Calculated properties

Formula; Case; Method; Remark; log10 of the uptake selectivity for W(110) over ZrO2 (ratio of rates) at 150 °C
bare W(110) versus hydroxylated monoclinic ZrO2(-111), with 4.5 bridging OH per nm²; "initial uptake of tetrakis(dimethylamido)hafnium after the inhibitor bis(dimethylamino)dimethylsilane (100 Pa; a full layer wherever it stays), gas-phase precursor at a pressure of 10 Pa"; transition-state theory on rev-vdW-DF2//r2SCAN+rVV10 (no better than guessing on published processes); "this method missed its lab check on sticking probabilities; first steps on ideal surfaces, not a film's selectivity; this approach missed its lab check on selectivity; uptake on W(110) may be too high; uptake on ZrO2 may be too low"; 34.6